Calculations on Cd substituting for Li in Li2MnBr4 [Cmmm] (1 in 8) with DFT-LDA yield a largest spin moment on one atom of 4.573 μB.